1. MgAl3TiN5 (space group R3m): hybrid DFT (HSE06) net spin moment 0.00 μB per atom